Computed values

Calculations on Co3Fe2Mn (space group P4/mmm) with r2SCAN yield an elastic constant (C11) of 334 GPa, an elastic constant (C12) of 146 GPa, an elastic constant (C13) of 145 GPa, an elastic constant (C33) of 321 GPa, an elastic constant (C44) of 156 GPa and an elastic constant (C66) of 157 GPa. Calculations on La3Sc4Ga4 (space group Immm) with r2SCAN yield an elastic constant (C44) of 14.1 GPa, an elastic constant (C55) of 37.4 GPa and an elastic constant (C66) of 49.6 GPa. Calculations on RbSbS2 (space group P-1) with r²SCAN+rVV10 yield an elastic constant (C11) of 33.6 GPa, an elastic constant (C12) of 13.4 GPa, an elastic constant (C13) of 11.3 GPa, an elastic constant (C22) of 37.5 GPa, an elastic constant (C23) of 9.2 GPa and an elastic constant (C33) of 59.6 GPa. Calculations on Ti4PdAu (space group P4/mmm) with r2SCAN yield an elastic constant (C11) of 227 GPa, an elastic constant (C12) of 93.8 GPa, an elastic constant (C13) of 134 GPa, an elastic constant (C33) of 159 GPa, an elastic constant (C44) of 89.9 GPa and an elastic constant (C66) of 60.4 GPa. With r²SCAN+rVV10, we obtain for HfMgBa2S5 (space group Cmc2_1) an elastic constant (C11) of 107 GPa, an elastic constant (C12) of 27.6 GPa, an elastic constant (C13) of 35.7 GPa, an elastic constant (C22) of 64.4 GPa, an elastic constant (C23) of 36.8 GPa and an elastic constant (C33) of 68.0 GPa. Calculations on C11H12ClN3O (space group P-1) with r²SCAN+rVV10 yield an elastic constant (C44) of 11.2 GPa, an elastic constant (C55) of 9.3 GPa, an elastic constant (C66) of 4.9 GPa, an elastic constant (C14) of -2.7 GPa, an elastic constant (C15) of 0.4 GPa and an elastic constant (C16) of -0.9 GPa. With r2SCAN, we obtain for Zr3ZnAl3 (space group C2/m) an elastic constant (C46) of -0.9 GPa. Calculations on BiRh2Sb (space group P2_1/c) with r2SCAN yield an elastic constant (C44) of 66.7 GPa, an elastic constant (C55) of 65.0 GPa, an elastic constant (C66) of 30.4 GPa, an elastic constant (C15) of -1.9 GPa, an elastic constant (C25) of -0.8 GPa and an elastic constant (C35) of 0.9 GPa. Calculations on AlMgLa3SrO8 (space group Amm2) with r2SCAN yield an elastic constant (C11) of 274 GPa, an elastic constant (C12) of 79.5 GPa, an elastic constant (C13) of 110 GPa, an elastic constant (C22) of 265 GPa, an elastic constant (C23) of 101 GPa and an elastic constant (C33) of 262 GPa. With r2SCAN, we obtain for Rh4CoY5 (space group P4/mmm) an elastic constant (C11) of 164 GPa, an elastic constant (C12) of 84.3 GPa, an elastic constant (C13) of 72.7 GPa, an elastic constant (C33) of 165 GPa, an elastic constant (C44) of 39.4 GPa and an elastic constant (C66) of 39.9 GPa. With r2SCAN, we obtain for Sc4BiSe3 (space group Pmmm) an elastic constant (C11) of 133 GPa, an elastic constant (C12) of 26.6 GPa, an elastic constant (C13) of 76.9 GPa, an elastic constant (C22) of 186 GPa, an elastic constant (C23) of 24.9 GPa and an elastic constant (C33) of 139 GPa. Calculations on Ga2Sc4O (space group P2_1/m) with r2SCAN yield an elastic constant (C46) of -7.6 GPa. Calculations on C6H16CoN10O8 (space group P-1) with r²SCAN+rVV10 yield an elastic constant (C45) of -3.0 GPa, an elastic constant (C46) of -3.6 GPa and an elastic constant (C56) of 2.6 GPa. With r2SCAN, we obtain for LaTa3O9 (space group P21/m) an elastic constant (C44) of 64.4 GPa, an elastic constant (C55) of 107 GPa, an elastic constant (C66) of 84.7 GPa, an elastic constant (C15) of -0.4 GPa, an elastic constant (C25) of 12.1 GPa and an elastic constant (C35) of -3.2 GPa. With r2SCAN, we obtain for Ba2MgZn3Ga4 (space group P-4m2) an elastic constant (C11) of 93.4 GPa, an elastic constant (C12) of 18.8 GPa, an elastic constant (C13) of 34.7 GPa, an elastic constant (C33) of 79.5 GPa, an elastic constant (C44) of 42.0 GPa and an elastic constant (C66) of 26.7 GPa. Calculations on Cu2Ti (space group Cmcm) with r2SCAN yield an elastic constant (C11) of 239 GPa, an elastic constant (C12) of 128 GPa, an elastic constant (C13) of 81.8 GPa, an elastic constant (C22) of 258 GPa, an elastic constant (C23) of 88.4 GPa and an elastic constant (C33) of 268 GPa.